{"compound": "RbCs2As", "space_group": "Fm-3m", "method": "vdW-DF3-opt1", "theoretical E_g^dir [eV]": 1.106}
{"compound": "CdNiRhSn", "space_group": "F4̄3m, No. 216", "method": "DFT (PBEsol)", "V/N [Å³/atom]": 15.5}
{"compound": "Rb₄SSe", "space_group": "P4/mmm, No. 123", "system": "(001) in-plane biaxial strain of +0.5%", "method": "WC", "remark": "without LO-TO splitting", "highest optical phonon frequency at Γ [cm-1]": 155}
{"compound": "As₄CdMgSi₂", "space_group": "I4̄, No. 82", "method": "DD-PBE0", "theoretical E_g^dir [eV]": 1.717}
{"compound": "NbS₈SnTaTi", "space_group": "P1̄, No. 2", "method": "r2SCAN+rVV10", "remark": "doubtful: it includes the strain energy of another functional's geometry", "formation enthalpy [eV per atom]": -1.10}
{"compound": "N₆Nb₅Zr", "space_group": "R32, No. 155", "method": "r2SCAN meta-GGA", "room-temperature resistivity [μΩ-cm]": 29.2}
{"compound": "Br₅Li₃Tl₂", "space_group": "C2/m, No. 12", "method": "r2SCAN meta-GGA", "static relative permittivity": 15.2}
{"compound": "TaNbAu3", "space_group": "Cmcm", "method": "PET-OMAD-S (machine-learned potential)", "remark": "without LO-TO splitting", "highest optical phonon frequency at Γ [cm-1]": 191}